compound  symmetry  system  functional  remark  result
SrMgZn2F8  Cmmm  +1.6% biaxial strain in the (001) plane  r²SCAN  -  elastic strain energy 2.982 meV/atom; half-trace of the in-plane stress tensor (compression negative) 2.244 GPa
Y₂AlN₃  Immm  under biaxial strain of +1.6% in the (010) plane  r²SCAN  -  elastic strain energy 7.461 meV/atom; half-trace of the in-plane stress tensor (compression negative) 5.562 GPa
Ag₄Cl₃Br  I4̄2m  -1.5% strain applied along the [001] axis  MACE-MPA-0 (machine-learned potential)  -  elastic strain energy 0.060 meV/atom; uniaxial stress σ (positive in tension) -0.043 GPa
rock-salt SrO  -  -0.8% strain applied along the [111] axis  rigid-ion Morse (force field)  -  elastic strain energy 0.255 meV/atom; uniaxial stress σ (positive in tension) -0.593 GPa
rhombohedral KNbO3  R3m  +4.5% uniaxial strain along [11-20], other dimensions held  PBEsol  -  elastic strain energy 15.78 meV/atom; uniaxial stress σ (positive in tension) 8.454 GPa
Cr3Si-type V₃Ge  -  -1.5% strain applied along the [001] axis  PET-OMAD-S (machine-learned potential)  -  elastic strain energy 1.955 meV/atom; uniaxial stress σ (positive in tension) -3.288 GPa
B20 PtAl  P2₁3  under biaxial strain of +0.8% in the (111) plane  EAM (force field)  -  elastic strain energy 0.604 meV/atom; half-trace of the in-plane stress tensor (compression negative) 0.811 GPa
Ti₃TaNb₂W₃Al₃  Imm2  under biaxial strain of -1% in the (001) plane  PET-OMat-S+D3(BJ) (machine-learned potential)  -  elastic strain energy 1.340 meV/atom; half-trace of the in-plane stress tensor (compression negative) -1.298 GPa
Rb₂TiCl₄Br₂  I4/mmm  under biaxial strain of +0.8% in the (001) plane  PET-OMat-S+D3(BJ) (machine-learned potential)  -  elastic strain energy 0.209 meV/atom; half-trace of the in-plane stress tensor (compression negative) 0.141 GPa
MgSe  P4₂/mnm  +2.25% [001]/[110] shear strain  r2SCAN+rVV10  -  elastic strain energy 0.606 meV/atom; σ_shear 0.325 GPa
In₂AlGaAs₂Sb₂  Pm  under biaxial strain of -1.5% in the (001) plane  LDA  -  elastic strain energy 4.090 meV/atom; half-trace of the in-plane stress tensor (compression negative) -1.578 GPa
rhombohedral ScCuO₂  -  -1.2% strain applied along the [0001] axis  PBEsol  -  elastic strain energy 1.817 meV/atom; uniaxial stress σ (positive in tension) -3.723 GPa
CsKLi2ZrSe4  P2  -3% uniaxial strain along [100], other dimensions held  r²SCAN  -  elastic strain energy 3.393 meV/atom; uniaxial stress σ (positive in tension) -1.204 GPa
Sb₂O₅  Fdd2  +2% biaxial (001) strain at constant perpendicular cell length  PET-OMAD-S (machine-learned potential)  -  elastic strain energy 5.633 meV/atom; half-trace of the in-plane stress tensor (compression negative) 3.087 GPa
TeSe₂  C2  -3% strain applied along the [010] axis  PET-OMat-S+D3(BJ) (machine-learned potential)  doubtful: it relaxed to a cell whose proportions differ from the given one's by over 8%  elastic strain energy 2.047 meV/atom; uniaxial stress σ (positive in tension) -0.795 GPa
BeO₂  Pa3̄  under biaxial strain of -1% in the (001) plane  PBEsol  -  elastic strain energy 1.649 meV/atom; half-trace of the in-plane stress tensor (compression negative) -4.169 GPa
SO3  P21/c  +2.25% biaxial strain in the (001) plane  r2SCAN+rVV10  -  elastic strain energy 1.990 meV/atom; half-trace of the in-plane stress tensor (compression negative) 1.036 GPa
PtAg₃  Pm3̄m  +3% strain applied along the [111] axis  EAM (force field)  -  elastic strain energy 6.632 meV/atom; uniaxial stress σ (positive in tension) 4.243 GPa
InAl₃P₂Sb₂  Cm  under biaxial strain of +1% in the (001) plane  r²SCAN  -  elastic strain energy 1.877 meV/atom; half-trace of the in-plane stress tensor (compression negative) 1.152 GPa
RbSiH2  C2  +2% biaxial strain in the (100) plane, other dimensions held  r²SCAN  -  elastic strain energy 1.475 meV/atom; half-trace of the in-plane stress tensor (compression negative) 0.469 GPa
CuScS₂  I4̄2d  +2.25% [001]/[110] shear strain  SevenNet-0 (machine-learned potential)  -  elastic strain energy 0.758 meV/atom; σ_shear 0.503 GPa
CaMnSi₂O₆  R3̄  under uniaxial strain of -3% in the [112̄0] direction, other dimensions fixed  HSE06  doubtful: two programs disagree under PBEsol  elastic strain energy 6.975 meV/atom
Ag₂SnGeBr₆  R3  -4.5% strain applied along the [0001] axis  r2SCAN+SOC  -  elastic strain energy 1.995 meV/atom; uniaxial stress σ (positive in tension) -0.435 GPa
RbPBr₆  C2/m  under biaxial strain of +1.5% in the (001) plane  r²SCAN  -  elastic strain energy 0.615 meV/atom; half-trace of the in-plane stress tensor (compression negative) 0.176 GPa
Rb3TlCl4  I4/mmm  +3% biaxial strain in the (100) plane  r²SCAN  -  elastic strain energy 8.077 meV/atom; half-trace of the in-plane stress tensor (compression negative) 1.114 GPa
BaZnBO₃F  P6̄  under biaxial strain of +1% in the (112̄0) plane  r²SCAN  -  elastic strain energy 1.171 meV/atom; half-trace of the in-plane stress tensor (compression negative) 1.343 GPa
MgZn₂S₂Se  I4̄m2  +0.75% [110]/[001] shear strain  r²SCAN  -  elastic strain energy 0.128 meV/atom; σ_shear 0.273 GPa
NaBi₂TaO₆  R3  +3% biaxial (101̄0) strain at constant perpendicular cell length  r²SCAN  -  elastic strain energy 10.09 meV/atom; half-trace of the in-plane stress tensor (compression negative) 3.394 GPa
MgBeGe2P4  I-4  -2% biaxial strain in the (110) plane  r²SCAN  -  elastic strain energy 8.428 meV/atom; half-trace of the in-plane stress tensor (compression negative) -3.463 GPa
zinc-blende CdS  F-43m  +0.8% uniaxial strain along [111]  LDA  -  elastic strain energy 0.282 meV/atom; uniaxial stress σ (positive in tension) 0.586 GPa
Ba₆Se₃TeS₂  C2/m  -3% biaxial (001) strain at constant perpendicular cell length  PET-OMat-S (machine-learned potential)  -  elastic strain energy 20.00 meV/atom; half-trace of the in-plane stress tensor (compression negative) -3.091 GPa
Si₄GeSn₃  Pmm2  under biaxial strain of -0.8% in the (010) plane  r²SCAN  -  elastic strain energy 1.580 meV/atom; half-trace of the in-plane stress tensor (compression negative) -1.257 GPa